Calculated properties

HSE06 hybrid DFT run on interstitial silicon near the interface of SiO2 on Si3N4, 1.8 Å into the amorphous SiO2 from interface 1, bonded to 1 N + 2 O + 1 Si at charge +2, bonded to 2 O + 2 Si at charge 0 (remark: one site in one model; a metastable level; includes a wider rearrangement of the stack; the defect moves or rebonds away from this site; this method missed its lab check) finished: thermodynamic charge-state transition energy (+1/0) measured from the valence band top of amorphous Si3N4 = 1.34 eV, conduction band minimum of amorphous Si3N4 minus the (+1/0) charge transition level = 3.10 eV, thermodynamic charge-state transition energy (+1/0) measured from the valence band top of amorphous SiO2 = 3.75 eV, conduction band minimum of amorphous SiO2 minus the (+1/0) charge transition level = 3.72 eV